Calculations on C on N's site next to a vacancy of B in BN (F-43m) (charge 0, C3v symmetry, atom: the defect's C, with 3 B as neighbours) with DFT (r2SCAN) yield a single-atom (Einstein) wavenumber (stiffest axis, with all other atoms held) of 980 cm-1, a single-atom (Einstein) wavenumber (middle axis, with all other atoms held) of 974 cm-1 and a single-atom (Einstein) wavenumber (softest axis, with all other atoms held) of 580 cm-1.
Calculations on interstitial Ti in wurtzite GaN (P63mc) (charge +4, atom: Ti with 6 N at 1.82 to 2.68 Å and 6 Ga at 2.52 to 2.72 Å, part of the defect) with DFT (r2SCAN) yield a Bader charge of Ti (ground state) of 1.88 e.